* amorphous InGaZnO4 with a low mass density of 5.53 g cm⁻³, O atom (bonded to 1 In, 1 Ga and 1 Zn; to 1 In, 1 Ga and 2 Zn without the defect; 2.84 Å from the defect) at an O vacancy holding one H (charge +1; as H on metal; the missing O was bonded to 2 In and 1 Ga; nearest metals In at 2.0 Å, In at 2.2 Å, Ga at 2.9 Å, Ga at 3.1 Å and Zn at 3.2 Å): r2SCAN (remark: not checked against measurements; a learned potential made the glass; without the cell's charged background, about 0.2 eV higher per unit of positive charge; with the core hole its sign may differ) initial-state O 1s binding energy relative to the average for oxygen in the defect-free film 0.09 eV, defect-induced initial-state shift in the O 1s binding energy of the same atom -0.06 eV